film of LaTe(100) (Fm-3m) on CdP2(010) (Pna21)
functional: r2SCAN+rVV10
remark: this method failed a lab check: work of separation
work of separation: 1.10 J/m²

film of Ti2C(100) (Fd-3m) on WC(10-10) (P-6m2)
functional: r2SCAN+rVV10
work of separation: 4.15 J/m²
shortest distance across: 1.51 Å
contact potential: -1.64 eV

film of Ag(111) (Fm-3m) on Rb2S3(010) (Cmc21), coincidence cell 4
functional: r2SCAN+rVV10
remark: this method failed a lab check: work of separation
work of separation: 0.616 J/m²

film of TiSi2(111) (Fddd) on Mg(10-11) (P63/mmc), coincidence cell 4
functional: r2SCAN+rVV10
work of separation: 1.60 J/m²
shortest distance across: 2.55 Å
contact potential: 0.703 eV

Fm-3m ThP(100) on Fddd BaAu2P4(011)
functional: r2SCAN+rVV10
remark: this method failed a lab check: work of separation
work of separation: 1.37 J/m²

Fm-3m Al(100) on I23 Bi12SiO20(110), fit 2
functional: r2SCAN+rVV10
remark: this method failed a lab check: work of separation
work of separation: 1.69 J/m²

Mo(110)/polar orthorhombic hafnia-structured ZrO2(210)
functional: r2SCAN+rVV10
remark: this method failed a lab check: a work of adhesion's change between two substrates
work of separation: 1.72 J/m²
work of adhesion (at most twice the metal's surface energy): 1.72 J/m²
contact angle: 119 degrees

film of Zn3P2(100) (P42/nmc) on SrZrO3(001) (Pnma), coincidence cell 3
functional: r2SCAN+rVV10
work of separation: 1.27 J/m²
shortest distance across: 1.91 Å
interface dipole: 1.64 eV

P63mc GaN(10-10) on R-3c LaAlO3(0001), fit 2
functional: r2SCAN+rVV10
work of separation: 1.69 J/m²
shortest distance across: 1.89 Å
interface dipole: 1.21 eV

film of ZrO2(100) (P42/nmc) on Ba4Sb2O(001) (I4/mmm), coincidence cell 2
functional: r2SCAN+rVV10
work of separation: 1.23 J/m²
shortest distance across: 2.64 Å
interface dipole: -0.297 eV

film of Ti(0001) (P63/mmc) on Sb(0001) (R-3m)
functional: r2SCAN+rVV10
work of separation: 1.99 J/m²
shortest distance across: 2.57 Å
contact potential: 0.497 eV

I4/m Ti5Te4(110) on P63/mmc Dy(10-10)
functional: r2SCAN+rVV10
work of separation: 1.65 J/m²
shortest distance across: 2.93 Å
contact potential: 0.341 eV

Im-3m Mo(110) on F-43m SiGe(110)
functional: r2SCAN+rVV10
remark: this method failed a lab check: work of separation
work of separation: 3.73 J/m²

film of TaSb2(001) (C2/m) on Bi2SiO5(100) (Cmc21)
functional: r2SCAN+rVV10
remark: this method failed a lab check: work of separation
work of separation: 2.75 J/m²

P4/mmm NbIr(101) on P63/mmc InGaO3(0001)
functional: r2SCAN+rVV10
remark: this method failed a lab check: work of separation
work of separation: 2.99 J/m²

Fm-3m ZrC(100) on I-42m Cu2WS4(001)
functional: r2SCAN+rVV10
remark: this method failed a lab check: work of separation
work of separation: 0.490 J/m²